Simulation summary

Calculations on Al_Zn (next to 9 Ni and 3 Zn) in Ni₃Zn₄ (space group P6₃/m) (1/16 substitution) with r2SCAN+SOC yield a DOS within ~0.4 eV of EF of 0.487 states/eV per atom. Calculations on a two-dimensional crystal of Sc₂BiSbTe₆ (space group Pm) (2 monolayers) with PET-OMat-S+D3(BJ) (machine-learned potential) yield a cleavage energy of 0.57 J/m². With r2SCAN meta-GGA, we obtain for La_K⁰ (site 2 of 2) in RbK₂LaI₆ (space group R3) (30 atoms/cell) an average outward relaxation of the first-neighbor shell around the defect of -0.244 Å and a maximum host-atom displacement Δr_max of 0.420 Å. With optB88-vdW, we obtain for Co_Fe (site 2 of 2) in 6H-BaFeO₃ (space group P6₃/mmc) (1/6 substitution) (remark: doubtful: it includes the strain energy of another functional's geometry) an energy of substitution of 1.16 eV. Calculations on MoWOsTe4 (space group P-1) with PET-OMAD-S (machine-learned potential) yield a bulk modulus K of 46 GPa. Calculations on the Pt₂AuZn₃(110) surface (space group P4/mmm) (8.0-Å-thick slab) with DFT (PBEsol) yield a surface energy of 1.60 J/m². With r2SCAN meta-GGA, we obtain for the Pt₄Cu₃Al(100) surface (space group C2/m) (9.9-Å-thick slab) a calculated band-gap energy of 0.00 eV. With r2SCAN meta-GGA, we obtain for a two-dimensional crystal of PtNb₂Te₆ (space group C2/m) (1 ML) (remark: doubtful: it includes the strain energy of another functional's geometry) a formation energy per atom of -0.45 eV per atom. Calculations on the (001) surface of Nb3Ga2C (space group P4132) (3.5 Å film) with WC yield a vacuum work function of 3.88 eV. With r2SCAN+SOC, we obtain for Zr₃TaSi₂ (space group Fmm2) a DOS within ~0.4 eV of EF of 0.430 states/eV per atom. With r2SCAN meta-GGA, we obtain for In₁₂C₂PN₃ (space group P1) a DOS within ~0.4 eV of EF of 0.224 states/eV per atom and a mixing energy relative to In₆CN₂ and In₆CP₂ in the C2/m structure of 22.51 meV atom⁻¹. With HSE06 hybrid DFT, we obtain for the InAlNSb(11-20) surface (space group P3m1) (3.9-Å-thick slab) (remark: doubtful: this k-mesh is coarse for a metal) a VBM depth below vacuum of 5.61 eV.